Calculated properties

Formula  Space group  System  Method  Remark  Result
Sc1 Zr4  C2/m, no. 12  neutral interstitial hydrogen (H_i), supercell size: 30 atoms, chemical potential limit: Sc-rich  MACE-MPA-0 (machine-learned potential)  -  energy of formation -0.74 eV
TaWC2  P-6m2  -  r²SCAN  -  near-Fermi-level density of states (DOS, window half-width ≈ 0.2 eV) 0.416 states/eV per atom
Cu1 Pd12 Pt1 Ta2  I4/mmm, no. 139  -  HSE06  -  formation enthalpy -0.44 eV per atom
mu-Ta6Fe7  -  (10-11) facet, 8.2 Å thick layer  GGA-PBEsol  -  near-Fermi-level density of states (DOS, window half-width ≈ 0.2 eV) 1.328 states/eV per atom; spin polarization near the Fermi level -7.69 %; largest local spin magnetic moment μ_spin 2.112 μ_B
N3 Nb1 Zr3  Cmcm, no. 63  -  r²SCAN  -  atomic volume 13.3 A^3/atom
Cd1 O6 Sn2 Zn1  R32, no. 155  -  PBEsol+U  doubtful: the cell and its end members may not have kept one structure  mixing energy relative to CdSnO3 and ZnSnO3 in the R-3c structure 32.66 meV atom⁻¹
S5 Se3 Ta1 W3  Cm, no. 8  -  rVV10  -  near-Fermi-level density of states (DOS, window half-width ≈ 0.4 eV) 0.296 states/eV per atom
As4 Bi1 P1 Y6  C2/m, no. 12  -  GGA-PBEsol  -  formation enthalpy -1.47 eV per atom